Computed values

Task: estimate the r2SCAN+rVV10 result for a C atom (bonded to 2 H, C and S) of intact adsorbed EtSH on bare Ta(110) (coverage 0.81 per nm²) (remark: at best metastable, as a reacted form is lower).
Answer: d_min(C–H) 1.09 Å, largest bond length d(C–H) 1.10 Å, r(C-C) 1.51 Å, length of the C–S bond 1.85 Å and height relative to the topmost heavy atom of the surface before adsorption 3.4 Å